Computed values

Calculations on the (001) surface of TaMo2 (space group Cmcm) (11.2 Å film) with WC (remark: doubtful) yield a density of states within about 0.2 eV of the Fermi level of 0.756 states/eV per atom.
With WC, we obtain for the (111) surface of purple plague (AuAl2) (space group Fm-3m) (13.9 Å film) a density of states within about 0.2 eV of the Fermi level of 0.430 states/eV per atom.
With GGA-PBE, we obtain for Al5Mn2(100) surface (space group P4/mbm) (13.2 Å slab) a density of states within about 0.2 eV of the Fermi level of 0.567 states/eV per atom, a spin polarisation near the Fermi level of -27.18 % and a largest spin moment on one atom of 2.757 μB.
Calculations on TiHfCSi (space group Pmc21) with r²SCAN yield a density of states within about 0.2 eV of the Fermi level of 0.286 states/eV per atom.
With RPBE, we obtain for TiCo(110) surface (space group Pm-3m) (8.3 Å slab) (remark: doubtful) a density of states within about 0.2 eV of the Fermi level of 0.855 states/eV per atom.
Calculations on Cu2LaGe2(100) surface (space group I4/mmm) (4.2 Å slab) with GGA-PBEsol (remark: doubtful) yield a density of states within about 0.2 eV of the Fermi level of 0.341 states/eV per atom.
Calculations on a 2D sheet of ReMoS4 (space group C2/m) (1 monolayer) with r²SCAN+D3(BJ) yield a density of states within about 0.2 eV of the Fermi level of 0.536 states/eV per atom.
With AM05, we obtain for SbAs (space group R3m) (remark: doubtful) a density of states within about 0.2 eV of the Fermi level of 0.058 states/eV per atom.
With r²SCAN, we obtain for NiSi2(111) surface (space group Fm-3m) (12.4 Å slab) a density of states within about 0.2 eV of the Fermi level of 0.267 states/eV per atom.
Calculations on rutile VO2 (space group P42/mnm) with GGA-PBEsol yield a density of states within about 0.2 eV of the Fermi level of 0.523 states/eV per atom, a spin polarisation near the Fermi level of 93.26 % and a largest spin moment on one atom of 1.047 μB.
Calculations on the (11-20) surface of CoCuAl (space group P3m1) (4.0 Å film) with GGA-PBE yield a density of states within about 0.2 eV of the Fermi level of 0.828 states/eV per atom, a spin polarisation near the Fermi level of -24.71 % and a largest spin moment on one atom of 1.566 μB.
Calculations on the (11-20) surface of RuRh (space group R-3m) (4.0 Å film) with GGA-PBEsol yield a density of states within about 0.2 eV of the Fermi level of 1.481 states/eV per atom.
With GGA-PBE, we obtain for the (110) surface of FeCoPt2 (space group Pmmm) (8.8 Å film) (remark: doubtful) a density of states within about 0.2 eV of the Fermi level of 0.962 states/eV per atom, a spin polarisation near the Fermi level of -55.63 % and a largest spin moment on one atom of 3.120 μB.
With PBE+D3(BJ), we obtain for a 2D sheet of HfSTe (space group P3m1) (2 layers thick) (remark: doubtful: the differences between the cells may be largely numerical noise or rounding) a density of states within about 0.2 eV of the Fermi level of 0.222 states/eV per atom.
Calculations on HfTiCN(110) surface (space group P4/mmm) (8.9 Å slab) with GGA-PBE yield a density of states within about 0.2 eV of the Fermi level of 0.233 states/eV per atom.
Calculations on the (11-20) surface of HfTaN2 (space group P-6m2) (7.5 Å film) with r²SCAN yield a density of states within about 0.2 eV of the Fermi level of 0.462 states/eV per atom.
Calculations on a (010)-oriented film of VHfO4 (thickness ≈ 13 Å, indexed as {110} in the underlying tetragonal cell, S substituted for the outermost O) with LDA yield a density of states within about 0.2 eV of the Fermi level of 0.549 states/eV per atom, a spin polarisation near the Fermi level of 88.67 % and a largest spin moment on one atom of 0.971 μB.
With GGA-PBE, we obtain for InAl (space group P4/mmm) a density of states within about 0.2 eV of the Fermi level of 0.432 states/eV per atom and a mean Fermi velocity of 14.47 10⁵ m/s.
Calculations on CoFeB(110) surface (space group Fmmm) (5.4 Å slab) with GGA-PBE yield a density of states within about 0.2 eV of the Fermi level of 0.864 states/eV per atom, a spin polarisation near the Fermi level of -49.12 % and a largest spin moment on one atom of 2.755 μB.
With r²SCAN, we obtain for Sn4Ni3(001) surface (space group C2/m) (15.0 Å slab) a density of states within about 0.2 eV of the Fermi level of 0.544 states/eV per atom.
With GGA-PBE, we obtain for a (110) film of ScVSi4 (about 8 Å thick (on the ordered crystal's own axes), with La for the outermost Sc) (remark: doubtful: the cells may differ in a second way, such as a distortion that only some of them made, so their differences needn't come from the stated change) a density of states within about 0.2 eV of the Fermi level of 0.601 states/eV per atom, a spin polarisation near the Fermi level of 5.20 % and a largest spin moment on one atom of 1.091 μB.
With LDA, we obtain for TiS2 (space group P-3m1) (remark: doubtful) a density of states within about 0.2 eV of the Fermi level of 0.210 states/eV per atom.
With r²SCAN+D3(BJ), we obtain for a (11-20)-oriented film of Al4P2S3 (slab thickness of about 8 Å, surface indexed in the ordered cell) (remark: doubtful) a density of states within about 0.2 eV of the Fermi level of 0.493 states/eV per atom.
With GGA-PBEsol, we obtain for Zn2La(110) surface (space group Imma) (5.9 Å slab) a density of states within about 0.2 eV of the Fermi level of 0.836 states/eV per atom.